When Ni₃CoMgO₈ [R-3m] is calculated with DFT (r2SCAN), the bulk modulus B is 118 GPa. We ran DFT (r2SCAN) on AgPd [P2₁/m] (on the lattice of AuAg) and found that its bulk modulus B is 84 GPa. We ran PET-OMat-S (machine-learned potential) on Al₅PdCo₄ [P4/mmm] and found that its bulk modulus B is 169 GPa. We ran PET-OMAD-S (machine-learned potential) on ordered Sc₀.₇₅Al₀.₁₂₅Ga₀.₁₂₅N [C2] and found that its bulk modulus B is 208 GPa. When PO2 [P21/c] is calculated with r²SCAN+D3(BJ), the bulk modulus B is 39 GPa. We ran SevenNet-0 (machine-learned potential) on MgKAsO₄ [I-4] and found that its bulk modulus B is 39 GPa. When TaTl₂CsSe₄ [I-42m] is calculated with DFT (r2SCAN), the bulk modulus B is 18 GPa. When CrTa₂HfC₃ [R3m] is calculated with PET-OMat-S (machine-learned potential), the bulk modulus B is 204 GPa.